Simulation summary

Ga<sub>2</sub>MnSe<sub>2</sub>S<sub>2</sub> [P1] was studied in r²SCAN, where its average second-order on-site IFC of Mn atoms equals 105 N/m, its average second-order on-site IFC of Ga atoms equals 167 N/m, its average second-order on-site IFC of Se atoms equals 133 N/m and its average second-order on-site IFC of S atoms equals 140 N/m.